Computed values

r2SCAN with semicore states gives an O atom (bonded to 1 In and 2 Ga at 1.89 to 2.15 Å) in a-InGaO (In:Ga = 2:1) (defect-free, quenched sample 2) (remark: such values missed their lab check; a learned potential made the glass) a NQCC C_Q for ¹⁷O of 4.34 MHz.
LAK on r2SCAN geometries predicts that an O atom (bonded to 2 In and 2 Zn at 2.07 to 2.16 Å) in amorphous In-Ga-Zn oxide (In:Ga:Zn = 2:1:2) (defect-free, quenched sample 1) (remark: such values missed their lab check; a learned potential made the glass) has a NQCC C_Q for ¹⁷O of -1.54 MHz.
HSE06 on r2SCAN geometries gives an O atom (bonded to 1 In and 3 Zn; 2.46 Å from the defect) at interstitial H (charge -1; as H on metal; nearest metals Zn at 1.6 Å, Ga at 1.7 Å, Zn at 3.0 Å, Zn at 3.2 Å and Ga at 3.3 Å) in amorphous InGaZnO4 (remark: such values missed their lab check; a learned potential made the glass; usually not the lowest form at this charge) a NQCC C_Q for ¹⁷O of 2.34 MHz.
r2SCAN with semicore states gives an O atom (bonded to 1 Ga and 3 Zn at 1.84 to 2.08 Å) in amorphous oxide with a metal composition of In:Ga:Zn = 1:3:6 (defect-free, quenched sample 1) (remark: such values missed their lab check; a learned potential made the glass) a NQCC C_Q for ¹⁷O of -1.36 MHz.
LAK on r2SCAN geometries predicts that an O atom (bonded to 1 In and 2 Ga; 3.01 Å from the defect) at an O vacancy (charge 0; the missing O was bonded to 1 In, 1 Ga and 2 Zn; nearest metals Ga at 1.5 Å, Zn at 1.5 Å, Zn at 2.3 Å, In at 2.7 Å and Ga at 3.4 Å) in amorphous oxide with a metal composition of In:Ga:Zn = 1:3:2 (remark: such values missed their lab check; a learned potential made the glass) has a NQCC C_Q for ¹⁷O of 5.22 MHz.
HSE06 on r2SCAN geometries predicts that an O atom (bonded to 4 In; 3.68 Å from the defect) at an O vacancy holding one H (charge +1; as H on metal; the missing O was bonded to 3 In; nearest metals In at 2.2 Å, In at 2.2 Å, In at 2.3 Å, In at 3.8 Å and In at 3.8 Å) in amorphous In2O3 (remark: such values missed their lab check; a learned potential made the glass) has a NQCC C_Q for ¹⁷O of -3.41 MHz.
DFT (r2SCAN) predicts that an O atom (bonded to 4 Zn; 3.55 Å from the defect) at interstitial H (charge +1; as a hydroxyl; nearest metals Zn at 2.3 Å, Zn at 2.4 Å, Zn at 2.5 Å, Zn at 2.6 Å and Zn at 2.7 Å) in a-InZnO (In:Zn = 1:3) (remark: such values missed their lab check; a learned potential made the glass) has a NQCC C_Q for ¹⁷O of 2.18 MHz and a quadrupole asymmetry parameter η of 0.49.
DFT (r2SCAN) gives an O atom (bonded to 2 In, 1 Ga and 1 Zn at 1.94 to 2.24 Å) (the 2nd highest in coupling of 3 such) in amorphous In-Ga-Zn oxide (In:Ga:Zn = 2:2:1) (defect-free, quenched sample 1) (remark: such values missed their lab check; a learned potential made the glass) a NQCC C_Q for ¹⁷O of 1.83 MHz and a quadrupole asymmetry parameter η of 0.60.
LAK on r2SCAN geometries predicts that an O atom (bonded to 2 In, 1 Ga and 1 Zn; 3.92 Å from the defect) at interstitial H (charge +1; as a hydroxyl; nearest metals Ga at 2.5 Å, Ga at 2.5 Å, In at 2.6 Å, Ga at 2.9 Å and Ga at 3.3 Å) in amorphous oxide with a metal composition of In:Ga:Zn = 1:2:1 (remark: such values missed their lab check; a learned potential made the glass) has a NQCC C_Q for ¹⁷O of 1.78 MHz.
HSE06 on r2SCAN geometries predicts that an O atom (bonded to 2 In, 1 Ga and 1 Zn; 3.48 Å from the defect) at an O vacancy (charge +2; the missing O was bonded to 1 In, 1 Ga and 2 Zn; nearest metals Zn at 1.9 Å, Ga at 2.0 Å, In at 2.0 Å, Zn at 2.7 Å and Zn at 3.7 Å) in amorphous oxide with a metal composition of In:Ga:Zn = 2:1:1 (remark: such values missed their lab check; a learned potential made the glass; includes a lasting rearrangement of the glass) has a NQCC C_Q for ¹⁷O of -2.21 MHz.
LAK on r2SCAN geometries predicts that an O atom (bonded to 1 Ga and 3 Zn; 2.88 Å from the defect) at an O vacancy holding one H (charge -1; as H on metal; the missing O was bonded to 1 In and 2 Zn; nearest metals Zn at 1.9 Å, Zn at 2.3 Å, Zn at 2.9 Å, In at 2.9 Å and Zn at 3.3 Å) in amorphous In-Ga-Zn oxide (In:Ga:Zn = 1:1:2) (remark: such values missed their lab check; a learned potential made the glass; it may ionize in a larger cell; metals trap two of the electrons, and in HSE06 such forms are almost never as stable as charge +1; includes a lasting rearrangement of the glass) has a NQCC C_Q for ¹⁷O of -2.37 MHz.
HSE06 on r2SCAN geometries gives an O atom (bonded to 2 In and 1 Ga at 1.86 to 2.15 Å) in amorphous oxide with a metal composition of In:Ga:Zn = 10:1:1 (defect-free, quenched sample 2) (remark: such values missed their lab check; a learned potential made the glass) a NQCC C_Q for ¹⁷O of 4.30 MHz.
r2SCAN with semicore states predicts that an O atom (bonded to 1 In and 2 Ga at 1.81 to 2.09 Å) in amorphous oxide with a metal composition of In:Ga:Zn = 2:3:1 (defect-free, quenched sample 2) (remark: such values missed their lab check; a learned potential made the glass) has a NQCC C_Q for ¹⁷O of 6.45 MHz.
HSE06 on r2SCAN geometries gives an O atom (bonded to 1 Ga and 2 Zn; 3.49 Å from the defect) at interstitial H (charge +1; as a hydroxyl; nearest metals Zn at 2.6 Å, In at 2.7 Å, In at 2.7 Å, In at 2.9 Å and Zn at 2.9 Å) in amorphous oxide with a metal composition of In:Ga:Zn = 5:1:6 (remark: such values missed their lab check; a learned potential made the glass; the sign means little, as η is near 1) a NQCC C_Q for ¹⁷O of -5.28 MHz.
r2SCAN with semicore states predicts that an O atom (bonded to 4 In at 2.15 to 2.45 Å) in amorphous In-Zn oxide (In:Zn = 1:1) (defect-free, quenched sample 2) (remark: such values missed their lab check; a learned potential made the glass) has a NQCC C_Q for ¹⁷O of 1.70 MHz.
DFT (r2SCAN) predicts that an O atom (bonded to 2 In and 1 Ga; 3.13 Å from the defect) at an O vacancy holding one H (charge +1; as H on metal; the missing O was bonded to 3 In; nearest metals In at 2.0 Å, In at 2.0 Å, In at 2.2 Å, Ga at 3.5 Å and Zn at 3.7 Å) in amorphous oxide with a metal composition of In:Ga:Zn = 3:1:2 (remark: such values missed their lab check; a learned potential made the glass) has a NQCC C_Q for ¹⁷O of 5.20 MHz and a quadrupole asymmetry parameter η of 0.31.
DFT (r2SCAN) gives an O atom (of a hydroxyl; neighbours Zn at 1.94 Å (which has 4 O), In at 2.15 Å (5 O); H at 0.971 Å; 0.97 Å from the defect) at an O vacancy holding two H (charge +2; as one H on metal and a hydroxyl; the missing O was bonded to 1 In, 1 Ga and 2 Zn; nearest metals Ga at 1.8 Å, Zn at 2.1 Å, In at 2.5 Å, Zn at 2.9 Å and Zn at 3.5 Å) in amorphous oxide with a metal composition of In:Ga:Zn = 4:2:3 (remark: such values missed their lab check; a learned potential made the glass) a NQCC C_Q for ¹⁷O of -6.10 MHz and a quadrupole asymmetry parameter η of 0.51.
DFT (r2SCAN) gives an O atom (bonded to 4 In at 2.15 to 2.55 Å) in amorphous oxide with a metal composition of In:Ga:Zn = 4:1:1 (defect-free, quenched sample 3) (remark: such values missed their lab check; a learned potential made the glass; the sign means little, as η is near 1) a NQCC C_Q for ¹⁷O of 1.66 MHz and a quadrupole asymmetry parameter η of 1.
DFT (r2SCAN) gives an O atom (bonded to 2 In and 1 Zn; 3.58 Å from the defect) at interstitial H (charge -1; as H on metal; nearest metals In at 1.8 Å, In at 1.9 Å, Zn at 2.9 Å, In at 3.0 Å and Zn at 3.4 Å) in a-InZnO (In:Zn = 2:1) (remark: such values missed their lab check; a learned potential made the glass; usually not the lowest form at this charge) a NQCC C_Q for ¹⁷O of 5.20 MHz and a quadrupole asymmetry parameter η of 0.61.
HSE06 on r2SCAN geometries predicts that an O atom (bonded to 3 Ga; 2.79 Å from the defect) (the lower in coupling of 2 such) at interstitial H (charge -1; as H on metal; nearest metals Ga at 1.5 Å, Ga at 2.3 Å, Ga at 3.0 Å, Ga at 3.4 Å and Ga at 3.5 Å) in amorphous Ga2O3 (remark: such values missed their lab check; a learned potential made the glass; usually not the lowest form at this charge; includes a lasting rearrangement of the glass) has a NQCC C_Q for ¹⁷O of 5.12 MHz.
HSE06 on r2SCAN geometries predicts that an O atom (bonded to 1 In and 2 Ga; 3.37 Å from the defect) at an O vacancy (charge 0; the missing O was bonded to 2 In and 1 Ga; nearest metals Ga at 1.6 Å, In at 1.9 Å, In at 2.4 Å, Ga at 3.0 Å and Ga at 3.4 Å) in a-InGaO (In:Ga = 1:2) (remark: such values missed their lab check; a learned potential made the glass) has a NQCC C_Q for ¹⁷O of 5.63 MHz.
LAK on r2SCAN geometries gives an O atom (bonded to 1 In and 3 Zn; 3.26 Å from the defect) at an O vacancy (charge 0; the missing O was bonded to 1 In and 4 Zn; nearest metals Zn at 1.7 Å, Zn at 1.7 Å, In at 2.3 Å, Zn at 2.3 Å and Zn at 2.4 Å) in a-InZnO (In:Zn = 1:5) (remark: such values missed their lab check; a learned potential made the glass; it may ionize in a larger cell) a NQCC C_Q for ¹⁷O of 2.08 MHz.
DFT (r2SCAN) gives an O atom (bonded to 2 In and 2 Zn; 2.88 Å from the defect) at interstitial H (charge +1; as a hydroxyl; nearest metals Zn at 2.3 Å, Zn at 2.4 Å, Zn at 2.4 Å, In at 2.5 Å and Zn at 2.6 Å) in amorphous In-Ga-Zn oxide (In:Ga:Zn = 1:1:4) (remark: such values missed their lab check; a learned potential made the glass; includes a lasting rearrangement of the glass) a NQCC C_Q for ¹⁷O of 2.87 MHz and a quadrupole asymmetry parameter η of 0.40.
HSE06 on r2SCAN geometries predicts that an O atom (bonded to 3 Ga; to 1 In and 2 Ga without the defect; 2.43 Å from the defect) at interstitial H (charge -1; as H on metal; nearest metals Ga at 1.7 Å, In at 2.0 Å, Ga at 3.1 Å, Ga at 3.2 Å and Ga at 3.2 Å) in amorphous In-Ga oxide (In:Ga = 1:5) (remark: such values missed their lab check; a learned potential made the glass; usually not the lowest form at this charge; includes a lasting rearrangement of the glass) has a NQCC C_Q for ¹⁷O of 5.01 MHz.